First-principles data

Calculations on gaseous YCl (name: yttrium monochloride) with binary-encounter-Bethe (BEB) theory on G0W0 levels//ωB97X-D3(BJ) (remark: not checked against measurements) yield a total electron-impact ionization cross section at 50 eV of 9.98 Å², a total electron-impact ionization cross section at 70 eV of 9.71 Å², a total electron-impact ionization cross section at 100 eV of 8.87 Å², a total electron-impact ionization cross section at 200 eV of 6.50 Å², a total electron-impact ionization cross section at 500 eV of 3.62 Å² and a total electron-impact ionization cross section at 1000 eV of 2.15 Å².
Calculations on a single Pd adatom at an A step (with a square microfacet) of Ni(111) with transition-state theory on r2SCAN+rVV10 with RPBE's prefactor (remark: this method missed its lab check on barriers; the prefactor is assumed, and may be tenfold off) yield a k_ex,down per path (T = 25 °C) of 310000 s⁻¹, a k_ex,down per path (T = 100 °C) of 6.8e+06 s⁻¹, a k_ex,down per path (T = 250 °C) of 2.3e+08 s⁻¹ and a k_ex,down per path (T = 400 °C) of 1.6e+09 s⁻¹.
With LAK on r2SCAN geometries, we obtain for an In atom (neighbours O at 2.08, 2.09, 2.11, 2.16 and 2.29 Å; nearest metal Ga at 3.00 Å; 2.31 Å from the defect) at an O vacancy (charge +2; the missing O was bonded to 2 In and 2 Ga; nearest metals Ga at 2.1 Å, In at 2.3 Å, Ga at 2.4 Å, In at 2.7 Å and Ga at 3.3 Å) in amorphous multicomponent oxide with In, Ga and Zn cations in a mole ratio of 2:3:1 (remark: such values missed their lab check, which had only other elements; a learned potential made the glass) a nuclear quadrupole interaction constant C_Q(¹¹⁵In) of -212 MHz and a quadrupolar asymmetry of 0.61.
With r2SCAN+rVV10//rev-vdW-DF2, we obtain for the reaction MoBr4* + Si* -> MoBr3* + SiBr* on silicon-terminated tetragonal MoSi2(112) precovered with 16.9 Si/nm² (in-plane cell area 1.24 nm²) (remark: the same calculation in rev-vdW-DF2 missed its lab check on clean surfaces' barriers; the surface itself rearranges; the layer rearranges into a lower form than its reference; an adsorbed state may be short-lived; the layer has a lower arrangement that the search missed) an E_a relative to separately adsorbed reactants of 0.31 eV.
Calculations on the Mn impurity in a Σ13 [-111](431) symmetric tilt boundary of BCC Mo (on Mo sites, solute coverage 0.99 atoms/nm²) with r2SCAN + Landauer transport (remark: this method missed its lab check on pure metals' clean boundaries; what a magnetic solute adds depends strongly on the functional; the functionals differ on the solute's moment; may not be converged) yield an AR_↑ of 1.72 fΩ m² and a specific resistance for spin-down electrons of 1.66 fΩ m².
Calculations on interstitial Ni in alpha-Al2O3 (R-3c) (charge +3, spin 1/2, about Ci symmetry, nucleus: Ni with 6 O at 1.85 to 1.98 Å and 2 Al at 2.27 to 2.28 Å, part of the defect and with the most spin) with PBEsol on HSE06 geometries yield a Voronoi spin population of the atom of 0.674 electrons.
Calculations on solid In(tBu)3 (crystal of discrete molecules packed in P21/c, 4 f.u. in the primitive cell) with rev-vdW-DF2 (remark: this method missed its lab check on differences between like compounds; probably too high, as the crystal has no thermal expansion or disorder; a very soft mode may overstate the entropy and pressure) yield a solid-to-vapor entropy change at 1 bar and 298 K of 230 J/(mol K).
Calculations on Cu diffusion via vacancies in PtAl2 (Fm-3m) (substitutional on the Al site, paired with V_Al) with optB86b-vdW on r2SCAN geometries (remark: the same calculation in r2SCAN missed its lab check) yield an E_a for diffusion at constant c_v of 0.86 eV.